DFT results

1. polar orthorhombic (space group No. 29) ZrO$_2$ co-substituted with La (3.12% of cation sites) and Ga (3.12% of cation sites) plus compensating O-site vacancies (1.56% of O sites), stress-free, Zr$_{30}$LaGaO$_{63}$ SQS supercell, one configuration: HSE06 (remark: not checked against measurements) computed band gap (counting any defect levels) 5.0 eV
2. titanium-doped ZrO$_2$ in the polar Pca2_1 phase, Ti on 6.25% of cation sites, (111) thin film, -2% epitaxial strain, one Zr$_{30}$Ti$_2$O$_{64}$ SQS supercell, lowest unconstrained path found for ferroelectric switching of 32 f.u.: HSE06 on r2SCAN+rVV10 geometries computed band gap (at the transition state) 4.9 eV
3. AlN (wurtzite), Sc content 29.2% of cation sites, stress-free, Al$_{34}$Sc$_{14}$N$_{48}$ SQS supercell, one configuration: HSE06 on r2SCAN+rVV10 geometries (remark: this method missed its lab check) computed band gap (counting any defect levels) 4.7 eV
4. Mg/La co-doped SrTiO$_3$ perovskite (1 Mg replacing Ti and 2 La replacing Sr per 4 f.u.), stress-free P1 structure, lowest-energy arrangement identified: r2SCAN+rVV10 (remark: not checked against measurements) computed band gap 2.5 eV
5. wurtzite AlN with Mg on 25% of the cation sites and Hf on 25% of the cation sites, stress-free, one quasi-random Al24Mg12Hf12N48 cell: HSE06 on r2SCAN+rVV10 geometries (remark: this method missed its lab check) computed band gap (counting any defect levels) 3.1 eV
6. polar Pca2₁ phase of HfO$_2$ with 9.38 cat.% Co and compensating vacancies on 4.69% of O sites, σ = 0, Hf$_{29}$Co$_3$O$_{61}$ SQS (one configuration), lowest path found for P reversal of 32 f.u., no constraint on the path: HSE06 on r2SCAN+rVV10 geometries computed band gap (at the transition state) 3.6 eV
7. (Gd, Nb)-codoped t-ZrO$_2$ (P42/nmc) with dopants on 3.12% and 3.12% of cation sites, respectively, stress-free, Zr$_{30}$GdNbO$_{64}$ SQS supercell, one configuration: HSE06 on r2SCAN+rVV10 geometries (remark: not checked against measurements; 4f levels left out) computed band gap (counting any defect levels) 5.0 eV
8. polar Pca2₁ phase of ZrO$_2$ with 6.25 cat.% Er and compensating vacancies on 1.56% of O sites, (001) thin film under +2% biaxial strain, one quasirandom Zr$_{30}$Er$_2$O$_{63}$ supercell: HSE06 on r2SCAN+rVV10 geometries (remark: not checked against measurements; 4f levels left out) computed band gap (counting any defect levels) 4.8 eV